Calculated properties

Calculations on ordered Mg₀.₄Zn₀.₆Se₀.₂S₀.₈ in I4̄m2, tetragonal with HSE06 yield a magnetic moment of 0.00 μ_B/atom.
Calculations on SrSn₃Se₄ in Pm, monoclinic with r2SCAN yield a magnetic moment of 0.00 μ_B/atom.
Calculations on Zr4Rh7Ge6 in Im-3m with r2SCAN yield a magnetic moment of 0.00 μ_B/atom.
With r2SCAN, we obtain for Sc₂MgRh₅B₂ in P4/mbm, tetragonal a magnetic moment of 0.00 μ_B/atom.